DFT results

amorphous Al2O3 on amorphous InGaZnO4, O vacancy with added Cl (charge +1; 2.1 Å into the amorphous Al2O3 from the interface; nearest its centre are Cl at 0.0 Å, Al at 2.2 Å and In at 2.6 Å) in a stack by PBEsol on HSE06 geometries (remark: atoms' shifts narrowly missed their lab check; one small model of the interface; includes a wider rearrangement of the stack) => defect-induced Al 2p core-level binding energy shift (initial-state approximation, single atom at 3.2 Å from the defect centre, higher-valued of 2 groups there) 0.61 eV, change in initial-state O 1s binding energy caused by the defect at one atom 3.3 Å from its centre 0.38 eV, change in initial-state Ga 2p binding energy caused by the defect at one atom 3.7 Å from its centre 0.24 eV
bilayer of a-Al2O3 on top of a-InGa3Zn2O8, O vacancy with added 2 H (charge +4; 0.4 Å into the amorphous Al2O3 from the interface; nearest its centre are H at 2.1 Å, Ga at 2.3 Å and O at 2.4 Å) in a stack by PBEsol on HSE06 geometries (remark: atoms' shifts narrowly missed their lab check; one small model of the interface; includes a wider rearrangement of the stack; an unsure alignment; the passivant doesn't stay bonded at the defect) => change in initial-state Al 2p binding energy caused by the defect at one atom 3.6 Å from its centre 0.91 eV, change in initial-state Zn 2p binding energy caused by the defect at one atom 4.0 Å from its centre 0.72 eV, change in initial-state Al 2p binding energy caused by the defect at one atom 4.1 Å from its centre -0.22 eV, change in initial-state Al 2p binding energy caused by the defect at one atom 4.2 Å from its centre 1.07 eV, change in initial-state Ga 2p binding energy caused by the defect at one atom 4.4 Å from its centre 0.63 eV, change in initial-state O 1s binding energy caused by the defect at one atom 4.6 Å from its centre 0.96 eV
amorphous Al2O3 on amorphous InGaZn4O7, Zn on Al's site (charge -1; 2.1 Å into the amorphous Al2O3 from the interface; nearest its centre are Zn at 0.0 Å, O at 1.9 Å and O at 1.9 Å) in a stack by PBEsol on HSE06 geometries (remark: atoms' shifts narrowly missed their lab check; one small model of the interface) => change in initial-state Al 2p binding energy caused by the defect at one atom 3.3 Å from its centre -0.46 eV, change in initial-state O 1s binding energy caused by the defect at one atom 3.4 Å from its centre -0.36 eV, change in initial-state Al 2p binding energy caused by the defect at one atom 3.4 Å from its centre -0.27 eV, change in initial-state O 1s binding energy caused by the defect at one atom 3.5 Å from its centre -0.30 eV